Calculated properties

AlMo3 (space group Pm-3n, cubic), Cr3Si-type, uniaxial tension along [100], other stress components relaxed by r2SCAN (remark: past the first instability in r2SCAN) → transverse strain perpendicular to the loading direction and to [010] at 35% tensile strain -4.9 %
carbon-depositing step CNH2* → NH2* + C* on aluminum-terminated Ni2Al3(10-11) by harmonic transition-state theory on optB88-vdW//rev-vdW-DF2 (remark: the same calculation in rev-vdW-DF2 missed its lab check on barriers) → lg(k_fwd/s⁻¹) at 200 °C 8.2, lg(k_fwd/s⁻¹) at 300 °C 9.1, lg(k_fwd/s⁻¹) at 400 °C 9.8, common logarithm of the rate constant of the back reaction in s⁻¹ per site, at 300 °C and unit coverages -5.6
ordered Mg0.75Cd0.25Te (space group P-43m, cubic), Ta_Mg, alloy with ordered site occupancies by HSE06 (remark: spin-orbit coupling matters here, and is left out; less sure for a partly filled d or f shell; the host's gap may be too narrow) → double donor level (2+/+) above Ev 0.67 eV, double donor level (2+/+) below Ec 2.08 eV, donor level (+/0) above Ev 2.17 eV, donor level (+/0) below Ec 0.59 eV
tetragonal HfO2, Er_Hf, best-case growth conditions for incorporation, μ_Er = -8.21 eV and μ_Hf = -9.07 eV with the elemental standard states as zero by r²SCAN with HSE06 band edges (remark: the guest's 4f shell is frozen; not checked against measurements) → formation energy in the +1 charge state with the Fermi level at the valence band maximum 0.01 eV, formation energy in the 0 charge state with the Fermi level at the valence band maximum 1.90 eV
reaction Al(Me-amd)(C2H5)* → Al(Me-amd)* + C2H5* on Al-terminated NiAl(100), Me-amd: N,N'-dimethylacetamidinate by rev-vdW-DF2 (remark: the barrier may be too low, as DFT didn't follow the whole path) → dTS(Al-C), breaking bond 2.70 Å, magnitude of the imaginary vibrational wavenumber at the saddle point, slab kept rigid 59 cm^-1, Bader charge on the adsorbate in the transition state (net) -2.65 e, zero-point energy correction to the forward activation energy -0.05 eV
loss of one I from adsorbed SiI2OC(CH3)(CHC(CH3)(O)) to adsorbed SiIOC(CH3)(CHC(CH3)(O)) plus adsorbed I on Sc/Si-terminated ScSi(010) in the c < a < b setting by rev-vdW-DF2 (remark: this method missed its lab check; further bonds break past the saddle) → energy barrier for the surface reaction from the adsorbed initial state 0.14 eV
Ru(butadiene)(ethylbenzene)/N2H4 thermal ALD process for Ru on Ru(10-11), doses: 10 Pa for 2 s then 100 Pa for 10 s, with 5 s purges, PhEt: ethylbenzene by a mean-field microkinetic model on RPBE//rev-vdW-DF2 (worse than guessing on published processes) (remark: this model missed its lab check; the precursor already loosens a ligand as it lands; the model has no sink for the precursor's carbon, so any that stays limits growth; self-limited growth) → net GPC (Ru, 300 °C) 0.48 atoms/nm², net GPC (Ru, 400 °C) 3.7 atoms/nm²
SiHBr2 adsorbed on Si-terminated Mo5Si3(110) by rev-vdW-DF2 (remark: this method missed its lab check) → formation energy relative to HBr(g), SiH4(g) and H2(g) -3.26 eV